Simulation summary

With SevenNet-0 (machine-learned potential), we obtain for CuAlSe2 [Pmn21] a polycrystalline shear modulus in the Voigt-Reuss-Hill approximation of 20.45 GPa, a VRH Young's modulus of 54.71 GPa, a ν_VRH of 0.338, a polycrystalline longitudinal sound velocity of 4.255 km/s, a transverse wave speed cT in a polycrystalline solid of 2.107 km/s and a ΘD (elastic) of 249.8 K.

Calculations on SnAl2O4 [Cmcm] with DFT (PBEsol) yield an orientationally averaged effective hole mass (harmonic average) of 0.632 m_0.